Simulation summary

## Ge dangling bond back-bonded to three Ge atoms near the SiO2/Ge(001) interface, 1.1 Å into the Ge from interface 2, total charge 0, reaction: Ge• + H2O → Ge-OH + H
r²SCAN+rVV10 results
remark: one path at one site in one model; the released atom ends up bonded, not free; a higher saddle may be missing; not checked against measurements
activation barrier in the forward direction: 1.71 eV
activation energy for the reverse reaction, Ea,r: 0.67 eV